Calculated properties

- Ti4AuSnN2 (space group P-6m2): r2SCAN colour CIELAB (L*) 80, colour CIELAB (a*) -3, colour CIELAB (b*) 4, colour CIELAB (C*) 5
- Nb2RhSi2 (space group P4/mbm): r2SCAN resistivity times mean free path along worst axis 19.9 ×10⁻¹⁶ Ω m²
- KTl$_{3}$In$_{2}$I$_{6}$ (space group C2/m): r2SCAN+rVV10 hole mass (at 15° from c) 0.42 m_e, hole mass (at 15° from the normal to the bc plane) 0.59 m_e, hole mass (along b) 0.76 m_e
- U$_{4}$P$_{3}$Se (space group Pmmm): r2SCAN states at Fermi level with spin-orbit coupling 0.70 per eV per atom